DFT results

SrBiAsS6 in P312
functional: HSE12
computed energy gap: 1.02 eV

VZn3Ga3 in R-3m, neutral V interstitial, 28-atom cell
functional: DFT (r2SCAN)
greatest distance moved by any host atom: 0.045 angstrom

Zr8Sc(10-10) in P6/mmm, film thickness 14.9 Å
functional: DFT (LDA)
E_vac − E_F: 3.75 eV

HgCdMg2Te4 in I-4
functional: PBEsol+D3
computed largest spacing between adjacent energy levels near the Fermi level: 1.232 eV
computed gap between the highest occupied and lowest unoccupied levels: 1.232 eV

Ag2FeLa5, film, in (010) orientation,, around 12 Å in thickness, indices relative to the ordered structure's axes, outermost La exchanged for Y
functional: DFT (PBEsol)
E_vac − E_F: 3.14 eV

Hf5Ge3 in P63/mcm, Hf-site Mg (15-fold site), 1 of 20 replaced
functional: DFT (r2SCAN)
a-axis lattice constant: 7.945 angstrom
c-axis length: 5.562 angstrom
mean distance between the dopant and its 15 nearest neighbours: 3.235 angstrom
ΔV/V (per-atom volumes): 0.131 %

Be3N2, (10-10) film, about 7 Å thick, with Zn for the outermost Be
functional: HISS
computed energy gap: 3.05 eV

GaPd2Mn, film, in (100) orientation,, ~8 Å thick ({110} of the parent tetragonal lattice), outermost Ga replaced by In
functional: DFT (r2SCAN)
DOS within ~0.2 eV of E_F: 0.455 states/eV per atom
maximum atom-resolved spin moment: 4.432 μ_B